DFT results

Formula, Space group, Method, Result, lab value
Re2CuO8, P-1, r²SCAN+rVV10 shifted to the HSE06 gap, long-wavelength index of refraction 1.91; high-frequency dielectric constant ε∞ 3.65; refractive index at 589 nm 1.95; zero-frequency electronic birefringence Δn(0) 0.034; birefringence at 589 nm 0.036; V-number 35, -
orthorhombic InAgS2, -, r²SCAN shifted to the HSE06 gap, long-wavelength index of refraction 2.45; high-frequency dielectric constant ε∞ 5.98; refractive index at 589 nm 2.65; zero-frequency electronic birefringence Δn(0) 0.024; birefringence at 589 nm 0.076; photon energy hν at the 1 per micron onset of direct absorption 1.68 eV, "InAgS2 (chalcopyrite, I-42d): refractive index = 2.5"
NaCoH2BP2O9, P21/c, r²SCAN+U shifted to the HSE06 gap, long-wavelength index of refraction 1.58; high-frequency dielectric constant ε∞ 2.50; refractive index at 589 nm 1.59; zero-frequency electronic birefringence Δn(0) 0.030; birefringence at 589 nm 0.031; V-number 77, -
Li-natrolite (Li2Al2Si3O10·2H2O), -, r²SCAN shifted to the HSE06 gap, long-wavelength index of refraction 1.49; high-frequency dielectric constant ε∞ 2.22; refractive index at 589 nm 1.50; zero-frequency electronic birefringence Δn(0) 0.010; birefringence at 589 nm 0.011; V-number 80, -
NaAl(SO4)2, C2/m, r²SCAN shifted to the HSE06 gap, long-wavelength index of refraction 1.57; high-frequency dielectric constant ε∞ 2.47; refractive index at 589 nm 1.58; zero-frequency electronic birefringence Δn(0) 0.022; birefringence at 589 nm 0.023; V-number 91, -
AuCr2HS4, P-6m2, r²SCAN shifted to the HSE06 gap, long-wavelength index of refraction 2.79; high-frequency dielectric constant ε∞ 7.81; refractive index at 589 nm 3.07; zero-frequency electronic birefringence Δn(0) 0.278; birefringence at 589 nm 0.306; photon energy hν at the 1 per micron onset of direct absorption 2.96 eV, -
ZrCoF6, R-3m, r²SCAN+U shifted to the HSE06 gap, long-wavelength index of refraction 1.45; high-frequency dielectric constant ε∞ 2.11; refractive index at 589 nm 1.46; zero-frequency electronic birefringence Δn(0) 0.004; birefringence at 589 nm 0.004; V-number 60, -
LiCrBr4, P2/m, r²SCAN+U+rVV10 shifted to the HSE06 gap, long-wavelength index of refraction 2.09; high-frequency dielectric constant ε∞ 4.37; refractive index at 589 nm 2.22; zero-frequency electronic birefringence Δn(0) 0.064; birefringence at 589 nm 0.071; photon energy hν at the 1 per micron onset of direct absorption 2.84 eV, -
NbSn2Cl8, C2/m, r²SCAN+rVV10 shifted to the HSE06 gap, long-wavelength index of refraction 2.11; high-frequency dielectric constant ε∞ 4.43; refractive index at 589 nm 2.21; zero-frequency electronic birefringence Δn(0) 0.071; birefringence at 589 nm 0.162; photon energy hν at the 1 per micron onset of direct absorption 1.73 eV, -
ZrAg2Rb2Se3S, P1, r²SCAN+rVV10 shifted to the HSE06 gap, long-wavelength index of refraction 2.28; high-frequency dielectric constant ε∞ 5.19; refractive index at 589 nm 2.43; zero-frequency electronic birefringence Δn(0) 0.052; birefringence at 589 nm 0.061; V-number 10, -
Y5Lu11O24, C2, r²SCAN shifted to the HSE06 gap, long-wavelength index of refraction 1.92; high-frequency dielectric constant ε∞ 3.67; refractive index at 589 nm 1.94; zero-frequency electronic birefringence Δn(0) 0.001; birefringence at 589 nm 0.001; V-number 48, -
C2H6CoO6, P21/c, r²SCAN+U+rVV10 shifted to the HSE06 gap, long-wavelength index of refraction 1.58; high-frequency dielectric constant ε∞ 2.49; refractive index at 589 nm 1.59; zero-frequency electronic birefringence Δn(0) 0.071; birefringence at 589 nm 0.076; V-number 51, -
normal spinel Ga2MnO4, -, r²SCAN+U shifted to the HSE06 gap, long-wavelength index of refraction 1.91; high-frequency dielectric constant ε∞ 3.64; refractive index at 589 nm 1.94; V-number 33; photon energy hν at the 1 per micron onset of direct absorption 3.26 eV; calculated absorption onset energy minus bandgap 0.06 eV, -
C7H13N3O3, P21, r²SCAN+rVV10 shifted to the HSE06 gap, long-wavelength index of refraction 1.66; high-frequency dielectric constant ε∞ 2.76; refractive index at 589 nm 1.69; zero-frequency electronic birefringence Δn(0) 0.287; birefringence at 589 nm 0.324; V-number 31, -
Zn2LaLiH8, P-3, r²SCAN shifted to the HSE06 gap, long-wavelength index of refraction 2.14; high-frequency dielectric constant ε∞ 4.56; refractive index at 589 nm 2.25; zero-frequency electronic birefringence Δn(0) 0.052; birefringence at 589 nm 0.083; V-number 13, -
Pu3PaRb3S8, R-3m, r²SCAN+rVV10 shifted to the HSE06 gap, long-wavelength index of refraction 2.28; high-frequency dielectric constant ε∞ 5.19; refractive index at 589 nm 2.10; zero-frequency electronic birefringence Δn(0) 0.379; birefringence at 589 nm 0.105; photon energy hν at the 1 per micron onset of direct absorption 1.63 eV, -
BiSnF5, C2/c, r²SCAN shifted to the HSE06 gap + SOC, long-wavelength index of refraction 1.76; high-frequency dielectric constant ε∞ 3.10; refractive index at 589 nm 1.83; zero-frequency electronic birefringence Δn(0) 0.068; birefringence at 589 nm 0.079; V-number 14, -
MnK2P2S6, P21/c, r²SCAN+rVV10 shifted to the HSE06 gap, long-wavelength index of refraction 2.10; high-frequency dielectric constant ε∞ 4.39; refractive index at 589 nm 2.17; zero-frequency electronic birefringence Δn(0) 0.206; birefringence at 589 nm 0.232; V-number 22, -
Pb3BaTe4, Cmmm, r²SCAN shifted to the HSE06 gap + SOC, long-wavelength index of refraction 4.25; high-frequency dielectric constant ε∞ 18.0; refractive index at 589 nm 4.60; zero-frequency electronic birefringence Δn(0) 0.163; birefringence at 589 nm 0.368; photon energy hν at the 1 per micron onset of direct absorption 0.67 eV, -
Gd(OH)2Cl, Pnma, r²SCAN+rVV10 shifted to the HSE06 gap, long-wavelength index of refraction 1.82; high-frequency dielectric constant ε∞ 3.30; refractive index at 589 nm 1.84; zero-frequency electronic birefringence Δn(0) 0.035; birefringence at 589 nm 0.037; V-number 56, -
IrY3O7, P21/m, r²SCAN shifted to the HSE06 gap, long-wavelength index of refraction 2.35; high-frequency dielectric constant ε∞ 5.52; refractive index at 589 nm 2.33; zero-frequency electronic birefringence Δn(0) 0.203; birefringence at 589 nm 0.901; photon energy hν at the 1 per micron onset of direct absorption 1.77 eV, -
Ba2GeTe5, Cm, r²SCAN+rVV10 shifted to the HSE06 gap, long-wavelength index of refraction 3.15; high-frequency dielectric constant ε∞ 9.94; refractive index at 589 nm 3.22; zero-frequency electronic birefringence Δn(0) 0.827; birefringence at 589 nm 0.914; photon energy hν at the 1 per micron onset of direct absorption 0.91 eV, -
NbI4, Cmc21, r²SCAN+rVV10 shifted to the HSE06 gap, long-wavelength index of refraction 2.93; high-frequency dielectric constant ε∞ 8.60; refractive index at 589 nm 3.85; zero-frequency electronic birefringence Δn(0) 0.074; birefringence at 589 nm 0.916; photon energy hν at the 1 per micron onset of direct absorption 1.41 eV, -
EuSHBr, P63mc, r²SCAN+rVV10 shifted to the HSE06 gap, long-wavelength index of refraction 1.87; high-frequency dielectric constant ε∞ 3.51; refractive index at 589 nm 1.95; zero-frequency electronic birefringence Δn(0) 0.088; birefringence at 589 nm 0.131; V-number 10, -
TiAuAl, F-43m, r²SCAN shifted to the HSE06 gap, long-wavelength index of refraction 4.59; high-frequency dielectric constant ε∞ 21.1; refractive index at 589 nm 5.08; photon energy hν at the 1 per micron onset of direct absorption 1.24 eV; calculated absorption onset energy minus bandgap 0.18 eV; photon energy hν at the 10 per micron onset of direct absorption 1.47 eV, -
MoNa2O2F4, P21/c, r²SCAN shifted to the HSE06 gap, long-wavelength index of refraction 1.62; high-frequency dielectric constant ε∞ 2.63; refractive index at 589 nm 1.65; zero-frequency electronic birefringence Δn(0) 0.183; birefringence at 589 nm 0.200; V-number 35, -
YSCl, Pmmn, r²SCAN+rVV10 shifted to the HSE06 gap, long-wavelength index of refraction 2.08; high-frequency dielectric constant ε∞ 4.31; refractive index at 589 nm 2.15; zero-frequency electronic birefringence Δn(0) 0.164; birefringence at 589 nm 0.206; V-number 19, -
Y2SiP4O15, P21212, r²SCAN shifted to the HSE06 gap, long-wavelength index of refraction 1.57; high-frequency dielectric constant ε∞ 2.47; refractive index at 589 nm 1.58; zero-frequency electronic birefringence Δn(0) 0.040; birefringence at 589 nm 0.041; V-number 75, -
Cr3MnLi4O8, C2/m, r²SCAN+U shifted to the HSE06 gap, long-wavelength index of refraction 2.04; high-frequency dielectric constant ε∞ 4.14; refractive index at 589 nm 2.09; zero-frequency electronic birefringence Δn(0) 0.189; birefringence at 589 nm 0.211; V-number 25, -
Rb2Na2SeS, P4mm, r²SCAN+rVV10 shifted to the HSE06 gap, long-wavelength index of refraction 1.89; high-frequency dielectric constant ε∞ 3.59; refractive index at 589 nm 1.97; zero-frequency electronic birefringence Δn(0) 0.026; birefringence at 589 nm 0.030; V-number 15, -
PtLa6Cl11, C2/m, r²SCAN+rVV10 shifted to the HSE06 gap, long-wavelength index of refraction 2.65; high-frequency dielectric constant ε∞ 7.00; refractive index at 589 nm 2.17; zero-frequency electronic birefringence Δn(0) 0.422; birefringence at 589 nm 0.802; photon energy hν at the 1 per micron onset of direct absorption 1.03 eV, -
Rb2ReI2Br4, I4/m, r²SCAN+rVV10 shifted to the HSE06 gap, long-wavelength index of refraction 2.05; high-frequency dielectric constant ε∞ 4.22; refractive index at 589 nm 2.19; zero-frequency electronic birefringence Δn(0) 0.113; birefringence at 589 nm 0.169; photon energy hν at the 1 per micron onset of direct absorption 2.86 eV, -